process H2O + Si(OH)3(CH2SiF3) → Si(OH)3(CH3) + SiF3(OH) in the aqueous phase, 1 M undissociated species in pure water, implicit solvent only / PBE0-D3(BJ)/SMD//B3LYP-D4 (remark: checked against only a few measurements) / reaction Gibbs energy Δ_rG at 25 °C -78.6 kJ/mol
amorphous In-Ga-Zn-O (In:Ga:Zn = 10:1:1), In atom (bonded to 5 O; 3.12 Å from the defect) at interstitial H (charge -1; as H on metal; nearest metals Ga at 1.6 Å, In at 2.9 Å, In at 3.1 Å, Zn at 3.2 Å and In at 3.3 Å) / LAK on r2SCAN geometries (remark: such values missed their lab check, which had only other elements; a learned potential made the glass; the structure isn't a minimum in HSE06; usually not the lowest form at this charge; the sign means little, as η is near 1) / ¹¹⁵In C_Q -83 MHz
amorphous In-Ga-Zn oxide (In:Ga:Zn = 2:3:1), O atom (bonded to 1 In and 2 Ga; 3.90 Å from the defect) at an O vacancy (charge 0; the missing O was bonded to 3 In; nearest metals In at 1.8 Å, In at 2.0 Å, In at 2.5 Å, Zn at 3.4 Å and Ga at 3.5 Å) / HSE06 on r2SCAN geometries (remark: such values missed their lab check; a learned potential made the glass) / ¹⁷O quadrupole coupling constant (C_Q) 4.39 MHz
SiC (space group P6_3mc), Si-site Ge impurity at the basal 30° Shockley partial dislocation with C core, 4H polytype, Burgers vector 1/3⟨1-100⟩, line along ⟨11-20⟩, glide plane (0001), core structure: glide set, with its core atoms paired along the line, one defect per 12.3 Å of line / DFT (r2SCAN) (remark: this method missed its lab check in Si) / binding energy to the dislocation in charge state 0 (positive = attractive) 0.26 eV
dissociation of adsorbed SiIOH into adsorbed OH and SiI on the Si-terminated Mo5Si3(110) surface / harmonic transition-state theory on optB88-vdW//rev-vdW-DF2 (remark: the same calculation in rev-vdW-DF2 missed its lab check on barriers; the barrier may be too low, as DFT didn't follow the whole path) / log10 k_fwd (s⁻¹) at 200 °C 3.3 / log10 k_fwd (s⁻¹) at 300 °C 4.9 / log10 k_fwd (s⁻¹) at 400 °C 6.0 / log10 of the backward rate constant in site⁻¹ s⁻¹ at 300 °C and unit coverages 6.9
non-crystalline SiO2 layer over a non-crystalline InGaZnO4 underlayer, Si atom (bonded to 4 O at 1.57 to 1.77 Å; 2.8 Å from the defect's centre; 4.6 Å into the amorphous SiO2 from the interface) at an O vacancy (charge +2; 3.2 Å into the amorphous SiO2 from the interface) in a stack / HSE06 ΔSCF (remark: atoms' shifts narrowly missed their lab check; one small model of the interface; includes a wider rearrangement of the stack; atoms move off their sites; the frozen core made Si's shifts 12% too large in test molecules; not converged with the cell's size) / defect-induced shift in the Si 2p binding energy of the same atom 2.20 eV
amorphous InGaZnO4, O atom (bonded to 1 Ga and 2 Zn; to 1 In, 1 Ga and 2 Zn without the defect; 2.86 Å from the defect) at an O vacancy holding one H (charge -1; as H on metal; the missing O was bonded to 1 In, 1 Ga and 1 Zn; nearest metals Zn at 1.7 Å, In at 1.9 Å, Ga at 2.3 Å, Ga at 2.6 Å and Ga at 3.1 Å) / HSE06 on r2SCAN geometries (remark: such values missed their lab check; a learned potential made the glass; it may ionize in a larger cell; metals trap two of the electrons, and in HSE06 such forms are almost never as stable as charge +1; the sign means little, as η is near 1) / ¹⁷O quadrupole coupling constant (C_Q) 4.53 MHz
α-cristobalite SiO2(101) surface with 4.9 single silanol groups per nm², band of the Si-O stretch of OH bonded to Si (mixed with the motion of the slab's own bonds; bend of OH bonded to Si; the higher in wavenumber of 2 such; 3 modes per cell) at the reacting site after the step La-O-H* + HfCl4 → La-O-HfCl3* + HCl (earlier: LaCp3 binds at O-H and loses Cp as CpH, then H2O replaces the grafted group's Cp with OH, releasing CpH (twice)), slab model with a cell area of 1.6 nm² / rev-vdW-DF2 (remark: such values missed their lab check in r2SCAN+rVV10; the product may have lower forms) / intensity-weighted band center in the harmonic approximation 943 cm^-1
Si-Si oxidation in SiH2F-SiH3 (Si cluster model) by aqueous H2O2 + NH3, 3 extra explicit H2O, preassociated etchant at 1 mol/L, multistep oxidation / DLPNO-CCSD(T)/CBS//B3LYP-D4 plus ωB97M-V/SMD solvation (remark: this method missed its lab check; the change with temperature is unreliable) / log₁₀(k_TST/s⁻¹) per bond (80 °C, [preassociated etchant] = 1 M) 4.8
second transition state in the aqueous cleavage of the Zr-N bond of ZrF3-NH2 (a cluster model of the oxidised surface of a nitride of Zr) by HF with H3O⁺, 3 further explicit waters, etchant at 1 mol/L, its parts already together, a path on which the metal first binds the new group; at this point: Zr-N breaks and H transfer / ωB97M-V/SMD//B3LYP-D4 / Zr-N Wiberg bond order (bond to the leaving group) 0.10 / IAO charge on the central Zr atom 1.90 e / IAO charge on the leaving N -0.84 e
HfO2, PKA on the Hf sublattice, baddeleyite, monoclinic angle β = 99°, a < b < c, 7 O nearest neighbours, 192-atom box at 0 K, PKA kicked along [0.39 -0.19 -1], 57° off the direction to a bonded neighbour, path passing 1.2 Å from the O atom 3.5 Å in front / r2SCAN molecular dynamics / peak displacement of the struck atom (35.7 eV recoil) 3.47 Å / peak displacement of the struck atom (39.1 eV recoil) 3.65 Å / peak displacement of the struck atom (46.9 eV recoil) 4.37 Å / peak displacement of the struck atom (51.4 eV recoil) 5.70 Å
amorphous In-Ga-Zn-O (In:Ga:Zn = 1:3:6), O atom (bonded to 1 Ga and 3 Zn; 2.67 Å from the defect) at an O vacancy (charge 0; the missing O was bonded to 4 Zn; nearest metals Zn at 1.6 Å, Zn at 1.8 Å, Zn at 1.8 Å, Zn at 2.9 Å and Zn at 3.1 Å) / HSE06 on r2SCAN geometries (remark: such values missed their lab check; a learned potential made the glass) / ¹⁷O quadrupole coupling constant (C_Q) -3.08 MHz